1. BaCaSbH in P63mc: optB88-vdW E_form -0.99 eV atom⁻¹